{"formula": "tetragonal Fe4Pt", "sg": "I4/m", "xc": "r²SCAN", "shear modulus G [GPa]": 85, "tensile modulus [GPa]": 224}
{"formula": "(111) cubic V6AlGe surface", "sg": "Pm-3", "xc": "r²SCAN", "workfunction [eV]": 3.90}
{"formula": "rhombohedral Na2Au3Ge", "sg": "R-3m", "xc": "r²SCAN", "net magnetic moment μ [Bohr magnetons per atom]": 0.00}
{"formula": "triclinic Fe13O15", "sg": "P-1", "xc": "Boltzmann equation in r²SCAN+U", "wave-like tunneling fraction of the lattice thermal conductivity at 300 K from the Boltzmann transport equation with r2SCAN+U [%]": 19.91, "mean relative phonon linewidth at 300 K (BTE, r2SCAN+U) [%]": 3.35}
{"formula": "orthorhombic AlSiCN", "sg": "Pmn21", "case": "temperature: 300", "xc": "r²SCAN", "κ_L along c at 300 K (r2SCAN-BTE) [W/m·K]": 234.25}
{"formula": "Ba3ZnO4", "sg": "R-3c", "case": "(0001) surface", "xc": "r²SCAN+rVV10", "ionization energy [eV]": 3.24}
{"formula": "In2V2O7", "sg": "Fd-3m", "xc": "HSE06, on the structure from r²SCAN+U", "optical dielectric constant": 6.09}
{"formula": "Sc2SbO", "sg": "Pmmn", "xc": "isotropic Eliashberg theory in r²SCAN", "r2SCAN superconducting transition temperature from isotropic Eliashberg theory [K]": 0.2}